{"formula": "clean (110) surface of NiAl", "case": "surface Ni atom (bonded to 6 Al and 4 Ni, and to C of the adsorbate; 0.1 Å below the adsorbate-free surface's top heavy atom; one of 2 alike) beside intact adsorbed CH3, surface coverage 1.08 nm⁻²", "xc": "RPBE ΔSCF on r²SCAN+rVV10 geometries", "remark": "its lab check passed, but had no case like this", "binding energy Eb of the nickel 2p3/2 level with respect to the Fermi energy after calibration to one experimental line [eV]": 852.56, "nickel 2p3/2 core-electron binding energy shift (ΔCEBE) from the same level in the substrate [eV]": -0.31}